Calculated properties

At the r²SCAN+rVV10 level, C₁₀H₁₁CdNO₈ (space group P1̄, no. 2) shows an electron effective mass m* of 4.90 m0.
According to r²SCAN+rVV10, C₁₀H₈Cl₂N₂O₂ (space group Cc, no. 9) has a mean Bader basin volume V_Bader of C of 8.2 Å³, a mean Bader basin volume V_Bader of H of 5.2 Å³, a mean Bader basin volume V_Bader of O of 17.4 Å³, a mean Bader basin volume V_Bader of N of 13.4 Å³ and a mean Bader basin volume V_Bader of Cl of 30.4 Å³.
According to r2SCAN, the potassium scandium sulfide KScS₄ (space group P4/nbm, no. 125) has a number of 3p electrons per potassium atom in filled states of 6.0, a potassium 3p band centre (filled states only, valence band top at zero) of -14.42 eV, a number of 3d electrons per scandium atom in filled states of 1.6, a scandium 3d band centre (filled states only, valence band top at zero) of -3.53 eV, a number of 3p electrons per sulfur atom in filled states of 4.5 and a sulfur 3p band centre (filled states only, valence band top at zero) of -3.89 eV.
At the r2SCAN level, RbH2PO4 (space group I-42d) shows a number of 2p electrons per oxygen atom in filled states of 5.1 and an oxygen 2p band centre (filled states only, valence band top at zero) of -2.38 eV.